Calculated properties

r²SCAN+rVV10 run on NaPmTe2 (space group R-3m) finished: 5d-projected electron count per Pm site in the occupied bands = 1.9, 5s-projected electron count per Te site in the occupied bands = 1.7, Te 5s-band center vs. VBM (occupied states) = -10.13 eV, 5p-projected electron count per Te site in the occupied bands = 4.8, Te 5p-band center vs. VBM (occupied states) = -1.69 eV
r2SCAN meta-GGA run on In9MgSc2 (space group P4/mmm) finished: 3d-projected electron count per Sc site in the occupied bands = 2.0, barycentre of the filled part of the Sc 3d band referenced to the Fermi energy = -1.77 eV, 5s-projected electron count per In site in the occupied bands = 1.2, barycentre of the filled part of the In 5s band referenced to the Fermi energy = -5.46 eV, 5p-projected electron count per In site in the occupied bands = 2.1, barycentre of the filled part of the In 5p band referenced to the Fermi energy = -3.54 eV
r2SCAN meta-GGA run on Ru2Yb (space group P63/mmc) finished: 5d-projected electron count per Yb site in the occupied bands = 2.0, barycentre of the filled part of the Yb 5d band referenced to the Fermi energy = -2.45 eV, 4f-projected electron count per Yb site in the occupied bands = 13.5, barycentre of the filled part of the Yb 4f band referenced to the Fermi energy = -0.87 eV, 4d-projected electron count per Ru site in the occupied bands = 7.2, barycentre of the filled part of the Ru 4d band referenced to the Fermi energy = -2.54 eV
r2SCAN meta-GGA run on AgIn2Zn (space group R-3m) finished: 5p-projected electron count per In site in the occupied bands = 2.4, barycentre of the filled part of the In 5p band referenced to the Fermi energy = -3.55 eV
r2SCAN meta-GGA run on Al4Ca2MgPd3 (space group P-4m2) finished: 4d-projected electron count per Pd site in the occupied bands = 9.4, barycentre of the filled part of the Pd 4d band referenced to the Fermi energy = -3.63 eV, 3p-projected electron count per Al site in the occupied bands = 2.5, barycentre of the filled part of the Al 3p band referenced to the Fermi energy = -2.56 eV
r2SCAN meta-GGA run on EuPtCd (space group Pnma) finished: 5d-projected electron count per Eu site in the occupied bands = 1.8, barycentre of the filled part of the Eu 5d band referenced to the Fermi energy = -2.79 eV, 4f-projected electron count per Eu site in the occupied bands = 6.8, barycentre of the filled part of the Eu 4f band referenced to the Fermi energy = -0.36 eV, 5d-projected electron count per Pt site in the occupied bands = 9.2, barycentre of the filled part of the Pt 5d band referenced to the Fermi energy = -2.98 eV
r²SCAN+U run on AlB2FeO6 (space group R-3) finished: 3d-projected electron count per Fe site in the occupied bands = 5.6, Fe 3d-band center vs. VBM (occupied states) = -5.84 eV, 3p-projected electron count per Al site in the occupied bands = 0.7, Al 3p-band center vs. VBM (occupied states) = -4.72 eV, 2p-projected electron count per B site in the occupied bands = 1.0, B 2p-band center vs. VBM (occupied states) = -4.83 eV
r2SCAN meta-GGA run on Ag5Ga8Zn (space group I-4) finished: 4p-projected electron count per Ga site in the occupied bands = 2.2, barycentre of the filled part of the Ga 4p band referenced to the Fermi energy = -3.75 eV
r²SCAN+U+rVV10 run on CuMoO6Te (space group P-421m) finished: 5p-projected electron count per Te site in the occupied bands = 1.8, Te 5p-band center vs. VBM (occupied states) = -4.45 eV, 2p-projected electron count per O site in the occupied bands = 4.9, O 2p-band center vs. VBM (occupied states) = -2.80 eV
r²SCAN+rVV10 run on Fr2Se2SnTe (space group C2/m) finished: 5s-projected electron count per Sn site in the occupied bands = 1.3, Sn 5s-band center vs. VBM (occupied states) = -7.61 eV, 5p-projected electron count per Sn site in the occupied bands = 2.1, 5s-projected electron count per Te site in the occupied bands = 1.8, Te 5s-band center vs. VBM (occupied states) = -9.70 eV, 5p-projected electron count per Te site in the occupied bands = 4.8
r²SCAN+U run on CuGeO3 (space group Pbam) finished: 3d-projected electron count per Cu site in the occupied bands = 9.2, Cu 3d-band center vs. VBM (occupied states) = -3.23 eV, 4s-projected electron count per Ge site in the occupied bands = 0.5, Ge 4s-band center vs. VBM (occupied states) = -7.93 eV, 4p-projected electron count per Ge site in the occupied bands = 1.0, Ge 4p-band center vs. VBM (occupied states) = -4.81 eV
r2SCAN meta-GGA run on H3NiTi (space group Cmcm) finished: 3d-projected electron count per Ti site in the occupied bands = 3.0, barycentre of the filled part of the Ti 3d band referenced to the Fermi energy = -2.86 eV, 3d-projected electron count per Ni site in the occupied bands = 8.9, barycentre of the filled part of the Ni 3d band referenced to the Fermi energy = -2.41 eV, 1s-projected electron count per H site in the occupied bands = 1.2, barycentre of the filled part of the H 1s band referenced to the Fermi energy = -6.94 eV